rhombohedral Ba2BiTaO6; GGA-PBEsol; energy relative to the Fm-3m structure: -24.55 meV/atom
AuPF6 in F-43m; HSE (remark: doubtful: it includes the strain energy of another functional's geometry); energy relative to the Fm-3m structure: 5.99 meV/atom
PtPdSi2 in P4/mmm; AM05 (remark: doubtful: it includes the strain energy of another functional's geometry); energy relative to the Fm-3m structure: 22.84 meV/atom
Cs2SnCl6 in I4/mmm, started as P21/c; PBEsol+D3(BJ) (remark: doubtful: it includes the strain energy of another functional's geometry); energy relative to the Fm-3m structure: 0.01 meV/atom
Ni2CuSn in P4/mmm; HSE (remark: doubtful: it includes the strain energy of another functional's geometry); energy relative to the Fm-3m structure: 40.07 meV/atom
VCu3 in P6_3/mmc; PBEsol+SOC (remark: not the ground state; doubtful: it includes the strain energy of another functional's geometry); energy relative to the Fm-3m structure: 56.15 meV/atom
Cu2Ge in P-62m; HSE (remark: doubtful: it includes the strain energy of another functional's geometry); energy relative to the Fm-3m structure: -16.77 meV/atom
delta-potassium hexafluoroaluminate, started as Immm; PBEsol+D3(BJ); energy relative to the Fm-3m structure: -0.01 meV/atom